{"compound": "orthorhombic MgZnHfO4", "space_group": "Imma", "method": "r²SCAN + spin-orbit coupling", "spin splitting ΔEVB [meV]": 0.00, "spin-splitting coefficient αVB [eV Å]": 0.00, "conduction band spin-splitting energy [meV]": 0.00, "CB spin-splitting coefficient α [eV Å]": 0.00}
{"compound": "KTlHfF6", "space_group": "P-31c", "method": "r²SCAN + spin-orbit coupling", "spin splitting ΔEVB [meV]": 0.00, "spin-splitting coefficient αVB [eV Å]": 0.00, "conduction band spin-splitting energy [meV]": 0.00, "CB spin-splitting coefficient α [eV Å]": 0.00}
{"compound": "monoclinic C11H13N5NiOS4", "space_group": "P21", "method": "r²SCAN + spin-orbit coupling", "spin splitting ΔEVB [meV]": 10, "spin-splitting coefficient αVB [eV Å]": 0.09, "conduction band spin-splitting energy [meV]": 0.00}
{"compound": "ZrSnGe2O7", "space_group": "C2", "method": "r²SCAN + spin-orbit coupling", "spin splitting ΔEVB [meV]": 2, "conduction band spin-splitting energy [meV]": 41}